polar o-ZrO2 co-doped on the cation sublattice with Sc (6.25%) and Ta (6.25%), unstressed, one Zr28Sc2Ta2O64 special quasi-random structure, single-domain, long axis labelled 1, positive 3 along the polarization relative to the fluorite parent phase / r²SCAN+rVV10 (remark: not checked against measurements) / e33: -1.64 C/m² / e31: -1.82 C/m² / e32: -1.89 C/m² / e15: -0.28 C/m² / e24: 0.73 C/m²
gaseous AsOF2, name: difluorooxoarsenic / ωB97M-V//ωB97X-D3(BJ) (remark: not checked against measurements) / adiabatic ionisation energy: 11.04 eV / electron affinity at the fixed neutral geometry: 3.73 eV / EA_ad: 4.08 eV / first VDE of the corresponding monoanion: 4.34 eV
amorphous InGaZnO4 cooled from the melt at 270 K/ps, O atom (bonded to 1 In and 2 Ga; 1.66 Å from the defect) at interstitial H (charge +1; as a hydroxyl; nearest metals Zn at 2.3 Å, Zn at 2.4 Å, Ga at 2.5 Å, Ga at 2.8 Å and In at 3.2 Å) / r2SCAN (remark: not checked against measurements; a learned potential made the glass; without the cell's charged background, about 0.2 eV higher per unit of positive charge; with the core hole its sign may differ) / initial-state chemical shift of the O 1s binding energy from its mean in the defect-free film: 0.49 eV / initial-state chemical shift of the O 1s XPS binding energy from the same atom's defect-free value: 0.53 eV
Cl-covered Ge(111) with one adatom bound to each topmost Ge, etch step (*Ge)3GeCl + MeOH(g) → (*Ge)3Ge(OCH3) + HCl(g) (MeOH replacing Cl), computational cell spanning 1.25 nm² in the surface plane / rev-vdW-DF2//r²SCAN+rVV10 (remark: not checked against measurements) / initial-state adsorption energy Ead (negative for binding): -0.18 eV / reaction energy ΔEr (free reactants → free products): 0.42 eV / final-state energy relative to the separated reactants (products still adsorbed): 0.26 eV / desorption energy of the gas-phase product: 0.16 eV
free-standing (011) slab of polar orthorhombic (Pca21) Hf0.5Zr0.5O2 with 8 cation layers, alternating hafnium and zirconium planes, polar direction c, 1 by 2 cell of area 75 Å² in which the positive face gains 3 F⁻ and the negative face has 3 O replaced by F / r²SCAN+rVV10 (remark: not checked against measurements) / effective co-ordination number of cation layer 1, counting inwards from the face with positive bound polarisation charge: 5.5 / effective co-ordination number of cation layer 2, counting inwards from the face with positive bound polarisation charge: 6.7 / effective co-ordination number of cation layer 3, counting inwards from the face with positive bound polarisation charge: 6.8 / effective co-ordination number of cation layer 4, counting inwards from the face with positive bound polarisation charge: 7.0 / effective co-ordination number of cation layer 5, counting inwards from the face with positive bound polarisation charge: 6.9 / effective co-ordination number of cation layer 6, counting inwards from the face with positive bound polarisation charge: 6.6
Al–ligand bond cleavage on Al-terminated γ-TiAl(110) (Al(N(CH3)2)2Br* → Al(N(CH3)2)Br* + N(CH3)2*) / RPBE//rev-vdW-DF2 / ETS − EIS, with the adsorbed reactant as initial state: 0.78 eV / saddle-point energy with respect to the gaseous reactant: -0.62 eV
clean Cu(111), reaction Hf(NMe2)4 → C8H23HfN4* + H* (by C-H scission; Hf(NMe2)4 = tetrakis(dimethylamido)hafnium) at a full inhibitor layer of pivalic acid (bound by tBuCOOH → C5H9O2* + ½ H2; 3.4 per nm²), less one molecule per cell,, cell footprint 1.48 nm² / optB88-vdW//r²SCAN+rVV10 (remark: not checked against measurements; no path to this product was searched; the inhibitors move aside, over an unknown barrier) / adsorbed-product state energy with respect to the isolated reactants: -0.83 eV
clean p(2×2)-reconstructed Si(100) surface with asymmetric (buckled) dimers after uptake of 0.8 HBr/nm², simulation cell with a 1.18 nm² cross-section parallel to the surface / r²SCAN+rVV10 (remark: from a provisional projection) / mean ICOHP of the intact Si–Si back bonds before modification, for surface Si bonded to 1 Br of the added atoms: -5.75 eV / mean ICOHP per intact Si–Si back bond in the modified surface, surface Si carrying 1 added Br: -5.27 eV
amorphous SiBCN containing 8 atomic percent hydrogen (modeled as Si28B24N54C8H10), reaction Si-N + H2 → Si-H + H-N of one molecule with one Si-N bond, single representative site, r(Si–N) = 1.77 Å, 4 N on the attacked Si, 1 B + 2 Si on the leaving N, angles to the bond 110°/130° / PBE0-D3(BJ) on r²SCAN+rVV10 geometries (remark: the glass is a bond-switching model; this glass's gap and easiest reactions may be those of defects; the attacked bond doesn't fully break) / calculated Eg (supercell, Γ, product state): 4.37 eV
α-Ga2O3 (R-3c), interstitial Zn / HSE06 + a hydrogenic model with r²SCAN's band mass (remark: a lower state may be missing; the host's gap may be too narrow; this method missed its lab check) / (2+/+) thermodynamic transition level above the valence band edge: 4.57 eV / (2+/+) thermodynamic transition level below the conduction band edge: 0.07 eV / (+/0) thermodynamic transition level above the valence band edge: 4.62 eV / donor ionization energy (+/0): 0.02 eV
otherwise pristine Si(001)-2×1 surface except for one As atom located just underneath the site, reaction H* + H* → H2(g) (recombinative desorption) at the two atoms of one dimer (Si-H and Si-H), cell cross-section 2.36 nm² parallel to the surface / r²SCAN+rVV10 (remark: not checked against measurements) / energy of reaction to the separated products: 2.14 eV / energy change of reaction up to the adsorbed products: 2.09 eV / product desorption energy: 0.06 eV
CH4 adsorbed on Ni(111) / rev-vdW-DF2 (remark: this method missed its lab check) / chemisorption or physisorption energy (negative if bound): -0.13 eV
wurtzite Zn0.67Mg0.33O with Y on 8.33% of the cation sites and compensating vacancies on 4.17% of the cation sites, stress-free, one quasi-random Zn26Mg16Y4O48 cell, uniform polarization reversal through the layered hexagonal structure / LDA (remark: not checked against measurements; includes an atom's hop to another site) / transition-state energy for polarization switching, relative to the initial polar state: 50.1 meV per formula unit / energy of the polarization-reversed state with respect to the starting state, for a fixed dopant arrangement: 2.8 meV per formula unit
α-quartz SiO2 (P3221), N on O's site next to interstitial H, charge +1, spin 1/2, about C1 symmetry, nucleus: O with 2 Si at 1.59 to 1.63 Å, 2.64 Å from the atom with the most spin / DD-PBE0 on HSE06 geometries / ¹⁷O hyperfine coupling (Axx + Ayy + Azz)/3: -9.64 MHz / anisotropic ¹⁷O hyperfine coupling constant b (A∥ = a + 2b): -4.96 MHz / quadrupolar coupling constant χ of oxygen-17: -5.22 MHz / ∫(ρ↑ − ρ↓) dV over the atom's Voronoi cell: 0.025 electrons
monoclinic HfO2, sulfur–oxygen defect pair (S_O–O_i), charge -2, on the O site with 3 Hf at 2.04 to 2.14 Å, atom: O with 3 Hf at 2.10 to 2.18 Å, 4 O at 2.35 to 2.62 Å and 1 S at 2.70 Å, part of the defect / r²SCAN ΔSCF (remark: such values missed their lab check) / O 1s core-level shift with respect to the site-averaged pristine bulk value: -1.47 eV / initial-state contribution to the O 1s core-level shift relative to the average over O sites in the perfect crystal: -1.22 eV / final-state term of the O 1s CLS (referenced to the mean of all O sites in the defect-free bulk): -0.25 eV
CH2CH* on O-precovered Mo(110), 8.0 O nm⁻², 1.12 nm² of surface per periodic cell / rev-vdW-DF2 (remark: the layer rearranges into a higher form than its reference, and a lower one may exist) / adsorbate net charge from Bader charge analysis: -0.83 e / adsorbate-induced work function change: -0.17 eV / highest-frequency harmonic mode of the adsorbate: 2978 cm^-1
hydroxylated monoclinic ZrO2(-111), with 4.5 bridging OH per nm², tetrakis(dimethylamido)hafnium adsorbed on a full inhibitor layer of butanal (bound by butanal + H* → C4H9O*; 3.0 per nm²), less one molecule per cell,, 1.33 nm² cell, gas at 10 Pa / transition-state theory on r²SCAN+rVV10 (remark: not checked against measurements; with estimated vibrations) / log10 θeq of the intact molecule at 250 °C, neglecting reactions: -1.9
3C-SiC (F-43m, #216), arsenic interstitial defect (As_i), defect charge +5, carrier-phonon scattering not included / PBEsol (partly with r²SCAN force constants) + T-matrix and Boltzmann transport (remark: the same calculation in r2SCAN missed its lab check on dopants that give free carriers; the defect's scattering is probably a little low; may not be converged in the phonon mesh) / lattice thermal conductivity at 300 K for a defect concentration of 1 × 10¹⁷ cm⁻³: 479 W/(m·K) / κph (T = 300 K, n_def = 1 × 10¹⁸ cm⁻³): 449 W/(m·K) / κL at 300 K with 1 × 10¹⁹ defects/cm³: 324 W/(m·K) / lattice thermal conductivity κL (300 K, 1e20 defects/cm³): 152 W/(m·K)
C* on Si-terminated CoSi2(111) (* = surface-bound atom) / RPBE//rev-vdW-DF2 (remark: the same calculation in rev-vdW-DF2 missed its lab check; the surface itself rearranges) / reaction energy of formation from gaseous CH4 and gaseous H2: 3.20 eV
Ru(PF2)2(PF3)* → Ru(PF2)(PF3)* + PF2* on Ru(0001) / harmonic transition-state theory on RPBE//rev-vdW-DF2 (remark: a ligand is bound by another atom than usual) / log10(kf/s⁻¹) at 200 °C: 6.9 / log10(kf/s⁻¹) at 300 °C: 8.0 / log10(kf/s⁻¹) at 400 °C: 8.8
reaction of [Ni(H2O)6]²⁺ with C4H4O6²⁻ in water to give [Ni(C4H4O6)(H2O)5] and H2O, ligand, in any protonation state: L-tartrate / PBE0-D3(BJ)/SMD//B3LYP-D4 with no outer waters (remark: the same calculation in ωB97M-V/SMD missed its lab check; the method's mean absolute error on like measurements is 8.8 log units) / decadic logarithm of the complexation constant at 25 °C: 10.5
reaction BCl2(NH2)(g) + e⁻ → BCl2⁻(g) + NH2(g) / B2GP-PLYP-D3(BJ)//ωB97X-D3(BJ) (remark: not checked against measurements) / thermochemical threshold at 0 K: 4.50 eV
a-Si3N4 (F: 4.3 nm⁻², NH: 4.3 nm⁻²), reaction N-H* + HfCl4 → N-HfCl3* + HCl, 1.16 nm² surface unit cell, gas-phase pressure of 10 Pa / transition-state theory on optB88-vdW//r²SCAN+rVV10 (remark: not checked against measurements; its edge-sharing tetrahedra may be unusually reactive; one patch of a glass that a learned potential made; the slab has a lower form; with estimated vibrations) / kB T² d ln k_des/dT for the gaseous product at 250 °C: 0.35 eV / log10 of the desorption rate constant of the gaseous product in s⁻¹ at 250 °C: 11.5
CH2F⁻ + Br dissociation channel of electron attachment to an isolated CH2FBr molecule / B2GP-PLYP-D3(BJ)//ωB97X-D3(BJ) (remark: not checked against measurements) / thermochemical threshold at 0 K: 2.74 eV
an antiparallel bilayer of PtSe2 in AbC AcB stacking, under a vertical pressure of 8 GPa, sites lettered from the bottom, anions in capitals / rev-vdW-DF2 (remark: not checked against measurements) / electrostatic potential of the top vacuum region relative to the bottom one: 139.0 mV / ω_shear (rigid layers): 31.3 cm^-1 / layer-breathing phonon frequency with the layers treated as rigid: 57.2 cm^-1 / avg. ESP at upper-layer atoms minus avg. ESP at lower-layer atoms: 121.0 mV
the gas-phase dissociative ionization e⁻ + Sn(SMe)4 → Sn(SMe)3 + SMe⁺ + 2 e⁻ / PBE0-D3(BJ)//ωB97X-D3(BJ) (remark: not checked against measurements) / thermochemical threshold at 0 K: 11.84 eV
TiN (Fm-3m, #225), freestanding 1.1 nm thick membrane with (111) surface orientation, made, 9 atomic layers thick, Ti-terminated top and bottom, current in the [10-1] direction at 300 K / PBEsol on rescaled r²SCAN geometries (remark: not checked against measurements) / ballistic conductance per width G/W at -0.2 eV relative to the Fermi level: 7.23 G₀/nm / ballistic conductance per width G/W at -0.1 eV relative to the Fermi level: 8.46 G₀/nm / ballistic conductance per width G/W at +0.1 eV relative to the Fermi level: 10.3 G₀/nm / ballistic conductance per width G/W at +0.2 eV relative to the Fermi level: 10.3 G₀/nm
monoclinic (P21/c) ZrO2 with Sc on 3.12% of the cation sites and Nb on 3.12% of the cation sites, stress-free, one quasi-random Zr30ScNbO64 cell / r2SCAN / εr^S (static, mean): 20.4 / lowest eigenvalue of the clamped static dielectric tensor: 16.7 / median principal value of the static relative permittivity tensor, constant strain: 21.4 / maximum principal static dielectric constant, strain-clamped: 23.2
Cu_W substitutional defect in amorphous W39Si23N38, site-averaged / r2SCAN (remark: not checked against measurements; a learned potential made the glass; some hops differ from the host atom's; sites were chosen for an easy hop of the host's atom) / binding energy to a neighboring W vacancy (positive = attractive): 0.19 eV / vacancy-hop activation energy relative to W self-diffusion (migration barrier difference minus binding energy): -0.89 eV
reaction in water of the NH2O⁻ anion with the silicon nitride model compound Si(OH)3-NHSiH3 to break the Si–N bond, associative attack at 1 molar etchant, with 3 more water molecules included explicitly / r²SCAN-D4/SMD//B3LYP-D4 (remark: this method missed its lab check; the change with temperature is unreliable; ωB97M-V's Si-N barriers are far below those from measured etch rates) / log10 of the pseudo-first-order Eyring rate constant per bond in s⁻¹ at 80 °C and 1 mol/L etchant: 5.2
bixbyite In2O3 (Ia-3, #206), indium-site vacancy (VIn), most stable geometry for each charge state / HSE06 (remark: the supercell may bias an open shell's anisotropy; not checked against measurements) / lowest eigenvalue of the elastic dipole tensor in charge state 0 (positive for lattice expansion): -2.2 eV / intermediate principal elastic dipole component, charge 0 (sign convention: positive = expansive): 5.0 eV / largest principal value of the elastic dipole tensor in charge state 0 (positive for lattice expansion): 7.0 eV
(0001)-oriented α-Al2O3 with a hydroxylated surface, 15.3 bridge-bonded OH per nm², reaction O-H* + Ti(OiPr)4 → O-Ti(OiPr)3* + iPrOH (first ligand exchange), cell cross-section 1.37 nm² parallel to the surface / ωB97M-V//r²SCAN+rVV10 (remark: r2SCAN+rVV10 missed its lab check on barriers) / activation energy from the adsorbed state: 1.05 eV / ETS relative to separated reactants: -0.68 eV / barrier for the back reaction of the adsorbed products: 1.17 eV / overall energy barrier including desorption (largest rise from any state to a later one): 1.05 eV